DFT results

Within GGA-PBEsol, Sn replacing Ga in Hf-Zn-Ga compound Hf2Zn2Ga in P4/mbm, No. 127 (substitution level 1/6) is found to have a density of states within about 0.4 eV of the Fermi level of 0.486 states/eV per atom.
A neutral In vacancy in a sheet of InNbO3 (30-atom cell) was studied in MS0, where its net spin moment of the cell equals 1 μB.